Task: estimate the r²SCAN+rVV10 result for the etch step (*Ge)2(*GeCl)SiCl + HCl(g) → (*Ge)(*GeCl)SiCl2 + *GeH (HCl breaking the Si-Ge back bond) on dimerized Si0.5Ge0.5(100)-(2×1) with all dimer atoms singly capped by chlorine (fourfold-coordinated Si, initially 2.04 Å from Cl and 2.38/2.39/2.46 Å from its Ge neighbors, 2.38 Å bond dissociates, 1.22 nm² simulation cell) (remark: one random arrangement of the alloy).
Answer: Si-Cl distance at the transition state (a bond that the reaction forms) 2.81 Å, Ge-H distance at the transition state (a bond that the reaction forms) 1.75 Å, chlorine–hydrogen separation in the transition state for the bond that breaks 1.86 Å, silicon–germanium separation in the transition state for the bond that breaks 2.79 Å and TS imaginary frequency (lower bound) 466 cm-1